First-principles data

| formula | space group | system | theory | closest gadolinium–arsenic distance, charge state 0 [Å] | off-center displacement of Gd (charge state 0) [Å] |
|---|---|---|---|---|---|
| cubic InAl3As4 | P-43m | Gd_Al defect, an ordered alloy | DD-RSH-CAM | 2.78 | 0.04 |